DFT results

Crystal; Symmetry; Method; Remark; Result
FeSbTe4; P2/m, No. 10; PET-OMat-S (machine-learned potential); doubtful: it includes the strain energy of another functional's geometry; energy of formation -0.05 eV per atom
ordered WSe0.5Te1.5; P3m1, No. 156; rev-vdW-DF2; -; "lattice constant a 3.475 Å; lattice constant c 13.86 Å; density 9.502 g/cm³; mean distance to the nearest neighbour 2.677 Å; shortest distance from Te to its first shell of neighbours 2.726 Å; longest distance from Te to its first shell of neighbours 2.735 Å"
FeO8S3Zn; C2, No. 5; DFT (r2SCAN); -; largest spin moment on one atom 3.670 μB
rock-salt yttrium bismuthide; -; MACE-MPA-0 (machine-learned potential); without LO-TO splitting; top optical phonon 127 cm⁻¹